Computed values

compound  symmetry  method  remark  result
SrGe4Se5  Immm  DFT-PBEsol  doubtful  ⟨ε_∞⟩ 28.33; long-wavelength index of refraction (isotropic average) 5.323
Cd2ZnMgTe4  Pm  DFT-PBEsol  doubtful: the k-mesh, or the interpolation on it, may be too coarse  ⟨ε_∞⟩ 8.075